DFT results

When AgInSe₂ (space group P3m1) is calculated with r2SCAN meta-GGA, the density of electronic states g(E) within roughly 0.2 eV on either side of the Fermi level is 0.164 states/eV per atom.

When GaGeAs (space group R-3m) (on the lattice of GaGeSb) is calculated with r2SCAN meta-GGA, the avg. NN distance rNN is 2.580 Å and the mean distance d_avg of the 4 nearest atoms from the As site is 2.599 Å.

When TiVW (space group P3m1) is calculated with DFT (PBEsol), the stiffness matrix element C13 is 148.8 GPa, the stiffness matrix element C33 is 299.9 GPa, the stiffness matrix element C44 is 81.26 GPa, the polarization-averaged intraband plasma energy is 5.072 eV, the Drude ħω_p (ab-plane component) is 4.823 eV and the Drude ħω_p (c-axis component) is 5.538 eV.

When LaPtScSi₂ (space group I4̄m2) is calculated with r2SCAN meta-GGA, the bulk resistivity at room temperature is 33 uOhm cm.

When Cs₂PdSe₂ (space group Immm) is calculated with r2SCAN meta-GGA, the unit-cell parameter a is 3.861 Å, the lattice parameter b is 7.893 Å, the unit-cell edge length c is 10.72 Å, the ρ is 5.388 g/cm³ and the avg. NN distance rNN is 2.976 Å.

We ran DFT (PBEsol) on half-Heusler IrNbSn and found that its Voigt–Reuss–Hill shear modulus is 75.57 GPa, its VRH Young's modulus is 200.2 GPa, its stiffness matrix element C11 is 283.5 GPa, its stiffness matrix element C12 is 144.0 GPa and its stiffness matrix element C44 is 79.69 GPa.

When ordered LiAlS₀.₅Se₁.₅ (space group C2) is calculated with DFT (PBEsol), the ΔEf is -1.1 eV/atom.

We ran r2SCAN meta-GGA on Ge₂MgSrZn₂ (space group P3̄m1) ((0001) biaxial strain, ε = -2.4%) and found that its density of electronic states g(E) within roughly 0.2 eV on either side of the Fermi level is 0.114 states/eV per atom, its energy relative to the unstrained structure is 13.51 meV/atom and its mean in-plane normal stress in the tension-positive convention is -4.472 GPa.

When In4As2NP (space group Cm) is calculated with SCAN (remark: doubtful: it includes the strain energy of another functional's geometry), the energy of mixing ΔE_mix (reference states: In₄N₃P and In₄As₃P, both in space group Cm) is 90.21 meV/atom.

When Li2MgTiSe4 (space group P2/m) is calculated with PET-OMAD-S+D3(BJ) (machine-learned potential), the ΔEf is -1.2 eV/atom.

We ran MACE-MPA-0 (machine-learned potential) on SiV (space group P2₁3) and found that its mean atomic volume is 13 Å3/atom.

We ran DFT (PBEsol) on Pb₂S₃Sn (space group P2₁/m) (remark: without LO-TO splitting) and found that its highest Γ-point phonon frequency is 234 cm⁻¹.

We ran DFT-LDA on ordered Ga₀.₇₅Al₀.₂₅As₀.₅Sb₀.₅ (space group Pmm2) ((100) biaxial strain, ε = -0.8%) and found that its mean atomic volume is 25 Å3/atom.

We ran HSE06 hybrid DFT on ordered Mg₀.₂Cd₀.₈O (space group I4̄) (-2.25% uniaxial deformation along [001], cell otherwise fixed) and found that its frequency of the lowest Γ-point optical mode (negative values denote imaginary frequencies) is 85.14 cm⁻¹.

When AlAuCuHf (space group F4̄3m) is calculated with DFT (PBEsol), the ΔEf is -0.4 eV/atom.

When NbMo2CrO6 (space group R3) (on the lattice of VMo2CrO6) is calculated with r2SCAN meta-GGA (remark: doubtful: two programs disagree under PBEsol), the largest single-site spin moment (m_max) is 2.089 μ_B.